Calculated properties

orthorhombic Cs2BeZrSe4 [Fddd] by r2SCAN+rVV10 => energy above hull 64 meV/atom, cohesive energy 4.18 eV/atom, density 4.16 g/cm³
orthorhombic FrPu2Cl7 [Cmmm] by r2SCAN+rVV10 => formation energy -2.46 eV per atom
monoclinic NpPu2F8 [C2/m] by r2SCAN+U => nearest neighbours (Np–F) 2.37 Å, nearest neighbours (Pu–F) 2.41 Å
orthorhombic Li2SrUCl8 [Cmmm] by r2SCAN+U => volume 27.7 Å³ per atom
triclinic Sr2AgPbCl8 [P-1] by r2SCAN+rVV10 => volume 27.2 Å³ per atom
cubic Ce3AlC [Pm-3m] by r²SCAN => electrons per atom (filled shells, C 2p) 2.9, band centre from the Fermi level (filled shells, C 2p) -2.07 eV
tetragonal FrNaBr2 [P4/nmm] by r2SCAN+rVV10 => formation energy -1.85 eV per atom
cubic Sr2MgNbO6 [Fm-3m] by r²SCAN => absorption of a small sphere in water (400 to 700 nm) 0.51 μm²/μm³, absorption of a small sphere in water (700 to 1350 nm) 15 μm²/μm³
cubic LiDyRhSb [F-43m] by r²SCAN (remark: 4f levels left out) => energy above hull 25 meV/atom, density 9.10 g/cm³, formation energy with spin-orbit coupling -0.942 eV/atom
cubic Sc6TiS8 [Fm-3m] by r²SCAN => plasma frequency 2.63 eV, rms Fermi velocity 3.56 ×10⁵ m/s, resistivity times mean free path 29.3 ×10⁻¹⁶ Ω m²
orthorhombic Ga2Al2Sb2O9 [Pbam] by r²SCAN => shear modulus 69.7 GPa, Young's modulus 175 GPa, Poisson ratio 0.26, density 5.30 g/cm³, hydrostatic bulk modulus 119 GPa, universal anisotropy index 0.39
orthorhombic TaFeSi [Pnma] by r²SCAN => net magnetic moment 0.00 μB per atom
CuGa5 [Cmmm] by r²SCAN => volume 17.4 Å³ per atom
monoclinic C5H4O4N2 [P21] by r2SCAN+rVV10 => nearest neighbours (H–O) 1.00 Å, nearest neighbours (C–H) 1.08 Å, nearest neighbours (O–N) 1.23 Å, nearest neighbours (C–N) 1.29 Å, nearest neighbours (C–O) 1.35 Å
tetragonal Ti3FeNi12 [P4/mmm] by r²SCAN => largest spin moment within a sphere 3.31 μB
Zn9Mn3(PO4)8 [P-1] by r2SCAN+U => gap slope with pressure 16.4 meV/GPa, calculated gap slope with log volume -1.19 eV, log moment slope with log volume 0.01, hydrostatic bulk modulus 72.3 GPa
orthorhombic YMg7Ag5 [Imm2] by r²SCAN => electrons per atom (filled shells, Y 4d) 2.5, band centre from the Fermi level (filled shells, Y 4d) -1.37 eV, electrons per atom (filled shells, Ag 4d) 9.9, band centre from the Fermi level (filled shells, Ag 4d) -5.22 eV
ScZrTi [P-3m1] by r²SCAN => unscreened plasma energy of free electrons 2.96 eV, least unscreened plasma energy over polarisations 1.92 eV, lowest plasmon 15.25 eV, plasmonic quality −ε1/ε2 at 633 nm 0.13, sunlight absorbed by an opaque piece 40 %, daylight through a 10 nm film 20 %
rhombohedral Ra2NiTe3O12 [R-3m] by r2SCAN+U => energy above hull 17 meV/atom, density 6.89 g/cm³, formation energy with spin-orbit coupling -1.707 eV/atom
rhombohedral Sr2NF [R3m] by r²SCAN => hole mass (in the ab plane) 4.0 m_e
triclinic C11H12CuMoN2O9P2 [P-1] by r2SCAN+rVV10 => volume 10.0 Å³ per atom
hexagonal Sc4AlSnN2 [P-6m2] by r²SCAN => absorption of a small sphere in water (400 to 700 nm) 20 μm²/μm³, absorption of a small sphere in water (700 to 1350 nm) 5.4 μm²/μm³
monoclinic RbNaFe2Br8 [C2/m] by r2SCAN+U+rVV10 shifted to the HSE06 gap => refractive index at long wavelengths 1.82, electronic permittivity 3.32, refractive index at 589 nm 1.92, birefringence at long wavelengths 0.037, birefringence at 589 nm 0.049, Abbe number 8.6
Pt3Ag2 [R-3m] by r²SCAN => colour CIELAB (L*) 84, colour CIELAB (a*) 1, colour CIELAB (b*) 7, colour CIELAB (C*) 7
tetragonal K2HfBr5Cl [I4mm] by r2SCAN+rVV10 => quadrupole coupling size (Hf) 572 MHz, highest NQR line (Hf) 122 MHz, field gradient Vzz (Cl) 4.35 ×10²¹ V/m², field gradient's asymmetry (Cl) 0.00, quadrupole coupling size (Cl) 8.59 MHz, highest NQR line (Cl) 4.30 MHz
orthorhombic Ga2Se2S [Imm2] by r2SCAN+rVV10 => hole mass (along a) 0.43 m_e, hole mass (along c) 2.1 m_e, hole mass (along b) 9.3 m_e
trigonal HgCrIO6 [P312] by r²SCAN => sizes of spin moments (with spin-orbit coupling, Cr) 2.33 μB
DyRu2P2 [I4/mmm], 99Ru Mössbauer spectrum by r²SCAN => isomer shift against Ru metal (Ru) -0.44 mm/s, quadrupole coupling (Ru) 0.03 mm/s, field gradient Vzz (Ru) 0.33 ×10²¹ V/m², field gradient's asymmetry (Ru) 0.00
monoclinic PdSnSb [P21/c] by r²SCAN => resistivity times mean free path along worst axis 50.7 ×10⁻¹⁶ Ω m²
Y2Pt6Ge [P-3m1] by r²SCAN => mean interband ε2 from 800 to 2500 nm 42
triclinic Mn2NbV3O12 [P1] by r2SCAN+U => bulk modulus 95 GPa
NaAcW2O8 [I-4] by r²SCAN => volume 14.6 Å³ per atom